First-principles data

m-HfO2, rhodium-for-hafnium substitution, in its lowest form at each charge by r²SCAN (remark: the spin is unsure; not checked against measurements) => (+1/0) donor level above the valence band 0.55 eV, pressure derivative of the (+1/0) level position above the valence-band maximum 17 meV/GPa, shift per unit pressure of the (+1/0) trap depth measured from the conduction band edge, EC − ET -11 meV/GPa
3C-SiC (space group F-43m), Ni on Si's site, in its lowest form at each charge by r²SCAN (remark: not checked against measurements) => (+1/0) donor level above the valence band 0.41 eV, pressure derivative of the (+1/0) level position above the valence-band maximum 5 meV/GPa, shift per unit pressure of the (+1/0) trap depth measured from the conduction band edge, EC − ET -8 meV/GPa